Simulation summary

At the HSE06 ΔSCF on r2SCAN geometries level, an In atom (with a share of the trapped electrons; neighbours O at 2.21, 2.24 and 2.26 Å; nearest metal Zn at 2.76 Å; 3.15 Å from the defect) at interstitial H (charge -1; as a hydroxyl; nearest metals In at 2.6 Å, Zn at 2.7 Å, In at 2.7 Å, Ga at 3.0 Å and Ga at 3.1 Å) in underdense amorphous InGaZnO4 of density 4.75 g/cm³ (remark: not checked against measurements; a learned potential made the glass; metals trap two of the electrons, and in HSE06 such forms are almost never as stable as charge +1; without the cell's charged background, about 0.2 eV higher per unit of positive charge) shows a core-level In 3d binding-energy shift (relative to its element's mean in the defect-free film) of -0.02 eV. At the r²SCAN level, Mg replacing Si adjacent to N replacing O in alpha-quartz SiO2 [#154] (charge +1, C1 symmetry, atom: the defect's N, with 1 O and 1 Si as neighbours) shows a bond angle O-N-Si of 138 degrees.